Simulation summary

At the DD-r²SCAN level, a C_O-La_Zr pair in m-ZrO2 (lowest-energy structure taken separately for each charge) (remark: not checked against measurements) shows a lowest principal value of the elastic dipole (positive if it expands the crystal) (charge -1, Fermi level at the valence band top) of 17.5 eV, a middle principal value of the elastic dipole (positive if it expands the crystal) (charge -1, Fermi level at the valence band top) of 21.2 eV and a highest principal value of the elastic dipole (positive if it expands the crystal) (charge -1, Fermi level at the valence band top) of 30.4 eV.